First-principles data

At the r²SCAN with spin–orbit coupling + Boltzmann transport with a constant mean free path level, BaCd11 in I41/amd, #141 (r²SCAN geometry) (remark: the same calculation in r2SCAN missed its lab check; the mean Hall coefficient's sign depends on the scattering that is assumed) shows an ordinary weak-field Hall coefficient at 295 K (negative if electron-like) (field along a) of 2.79 ×10⁻¹⁰ m³/C, an ordinary weak-field Hall coefficient at 295 K (negative if electron-like) (field along c) of -4.58 ×10⁻¹⁰ m³/C and an ordinary weak-field Hall coefficient at 295 K (negative if electron-like) (averaged over directions) of 0.333 ×10⁻¹⁰ m³/C.
At the PBEsol + Boltzmann transport with electron-phonon scattering level, CsCl-type YCd (remark: the same calculation in r2SCAN missed its lab check on Hall coefficients for a constant mean free path) shows an ordinary weak-field Hall coefficient at 295 K (negative if electron-like) of 1.79 ×10⁻¹⁰ m³/C and a phonon-limited Hall mobility at 295 K of 4.4 cm²/(V s).
At the LAK + Boltzmann transport with a constant mean free path level, K3Au5Tl in Imma, #74 (structure optimized with r2SCAN, axes chosen so that b > c > a) (remark: the same calculation in r2SCAN missed its lab check) shows an ordinary weak-field Hall coefficient at 295 K (negative if electron-like) (field along a) of -17.0 ×10⁻¹⁰ m³/C, an ordinary weak-field Hall coefficient at 295 K (negative if electron-like) (field along b) of -13.7 ×10⁻¹⁰ m³/C, an ordinary weak-field Hall coefficient at 295 K (negative if electron-like) (field along c) of -1.68 ×10⁻¹⁰ m³/C and an ordinary weak-field Hall coefficient at 295 K (negative if electron-like) (averaged over directions) of -10.8 ×10⁻¹⁰ m³/C.
At the LAK + Boltzmann transport with a constant mean free path level, half-Heusler MgCuBi (r²SCAN geometry) (remark: the same calculation in r2SCAN missed its lab check) shows an ordinary weak-field Hall coefficient at 295 K (negative if electron-like) of 1.22 ×10⁻¹⁰ m³/C.